First-principles data

When the reaction O-H* + SiH3(NiPr2) → O-SiH2(NiPr2)* + H2 (first ligand exchange) on SiO2 (amorphous, OH coverage 4.1 nm⁻²) (A_cell = 1.45 nm²) is calculated with RPBE//r²SCAN+rVV10 (remark: not checked against measurements; one patch of a glass that a learned potential made), the E(pre-reaction complex) − E(surface) − E(gas-phase reactant) is 0.11 eV, the reaction energy after byproduct desorption, relative to the separated reactants is -0.65 eV, the E_rxn at the preferred site among those considered (non-interacting reactants to non-interacting products) is -0.47 eV and the reaction energy from isolated reactants to adsorbed products (before desorption) is -0.32 eV. When the reaction H2(g) + Cl* → H* + HCl(g) (exchange with a surface group; the two bonds swap partners) at a surface Si atom on Cl/Si(001)-(2×1) with ε∥ = −1.5% (in-plane supercell area 2.29 nm²) is calculated with ωB97M-V//r²SCAN+rVV10 (remark: not checked against measurements), the adsorption energy before reaction, E(adsorbed) − E(separated) is -0.04 eV, the net reaction energy including product desorption, from separated reactants to separated products is 0.71 eV, the reaction energy from separated reactants to adsorbed products, before desorption is 0.57 eV and the desorption energy of the gas-phase product is 0.14 eV. When the reaction SiH2Cl2(g) → SiH2Cl* + Cl* (dissociative adsorption) at the two atoms of one dimer (bare Si and bare Si) on Si0.5Ge0.5(001)-(2×1) with H background coverage around the reaction site (in-plane supercell area 2.46 nm²) is calculated with RPBE//r²SCAN+rVV10 (remark: not checked against measurements; one random arrangement of the alloy), the adsorption energy before reaction, E(adsorbed) − E(separated) is 0.25 eV and the reaction energy relative to the separated reactants is -1.60 eV. We ran r²SCAN+rVV10 on the etch step (*N)2(*NH)Si(OCH3) + HF(g) → (*N)2SiF(OCH3)···*NH2 (HF adding across the Si-N back bond (to *NH)) on β-Si3N4(0001) with 6.0 × 10¹⁴ NH2/cm² and 6.0 × 10¹⁴ NH/cm² (A_cell = 1.50 nm²) (remark: not checked against measurements) and found that its E_ads = E(surface + reactant) − E(surface) − E(reactant) is -0.77 eV, its reaction energy from separated reactants to product is 0.31 eV and its reaction energy from separated reactants to product at the most favorable site found is 0.20 eV. When the reaction SiCl2(g) → SiCl2* (addition to dangling bonds; the Si atom bridges the two sites) at an atom of a step's edge and the lower terrace's nearest (bare Si and bare C) on otherwise hydrogen-terminated 4H-SiC(000-1) surface with steps one bilayer high (in-plane supercell area 2.62 nm²) is calculated with RPBE//r²SCAN+rVV10 (remark: not checked against measurements; one of the step's bonds has already formed), the adsorption energy before reaction, E(adsorbed) − E(separated) is -0.73 eV. When the reaction PH3(g) → PH2* + H* (dissociative adsorption; PH2 goes to the Ge rest atom and H to the Ge adatom) at an adatom and the nearest rest atom (bare Ge and bare Ge) on clean Ge(111)-2×2 adatom surface (in-plane supercell area 1.66 nm²) is calculated with HSE06-D3(BJ)//r²SCAN+rVV10 (remark: not checked against measurements), the adsorption energy before reaction, E(adsorbed) − E(separated) is -0.42 eV and the reaction energy relative to the separated reactants is -1.12 eV. When the ligand transfer Cl* + Hacac → acac* + HCl, which hands acac to a top Hf atom (originally bonded to 4 O and 3 Cl) on Cl-covered monoclinic HfO2(-111), 9.2 Cl atoms/nm² (1.31 nm² slab cell) is calculated with HSE06-D3(BJ)//r²SCAN+rVV10 (remark: not checked against measurements; includes the strain of a crowded layer), the E_ads of the reactant prior to reaction (more negative = stronger binding) is -0.62 eV. When the reaction NH3(g) + CH3* → NH2* + CH4(g) (exchange with a surface group; the molecule's H atom bonds to the surface group's C atom, and the rest of the molecule stays on the surface) at a surface Ga atom on H-precovered Al0.25Ga0.75N(0001), reaction site excepted (three out of four top-layer atoms carry H, as does an Ga next to the site, 1.04 nm² simulation cell) is calculated with RPBE//r²SCAN+rVV10 (remark: not checked against measurements; one random arrangement of the alloy), the adsorption energy before reaction, E(adsorbed) − E(separated) is -1.25 eV, the net reaction energy including product desorption, from separated reactants to separated products is -0.64 eV and the reaction energy from separated reactants to adsorbed products, before desorption is -0.02 eV.